DFT results

When Cu2Ag3Zn7 (space group P2/m) is calculated with r2SCAN, the minimum Cu–Zn interatomic distance is 2.41 angstrom, the minimum Ag–Zn interatomic distance is 2.58 angstrom and the Ag–Ag nearest-neighbor distance is 2.75 angstrom.
We ran r2SCAN+rVV10 on CaGa2Br4 (space group C2/m, No. 12) and found that its Vzz(Ca) is 1.57 ×10²¹ V/m², its Ca quadrupolar asymmetry parameter ηQ is 0.55, its magnitude of the Ca quadrupole coupling constant is 1.55 MHz, its highest Ca NQR frequency is 0.322 MHz, its Vzz(Ga) is -2.14 ×10²¹ V/m² and its Ga quadrupolar asymmetry parameter ηQ is 0.37.